Computed values

revPBE gives ordered Mg0.5Zn0.5S0.5Se0.5 (P3m1) (at a pressure of 1.5 GPa) a hole mass (harmonic mean over directions) of 0.503 m_e.

PET-OMAD-S (machine-learned potential) predicts that PdNiSc2Sb2 (P-4m2) has a shear modulus (Hill average) of 53.75 GPa, a Young's modulus (Hill average) of 137.6 GPa, a highest zone-centre vibration of the computed cell of 251.3 cm⁻¹, an energy of mixing from ScNiSb and ScPdSb in the F-43m structure of 6.866 meV/atom, a Poisson's ratio (Hill average) of 0.280 and a longitudinal speed of sound in a polycrystal of 4.992 km/s.

In experiments on Mo (Im-3m), the band gap is 0 eV (a metal, no gap). AM05 gives Mo a calculated band gap of 0.0 eV.

EAM (force field) predicts that B2 AgMg ((001) in-plane biaxial strain of +4.5%, no out-of-plane cell relaxation) has a lowest optical phonon at the zone centre (negative if imaginary) of 188.6 cm⁻¹.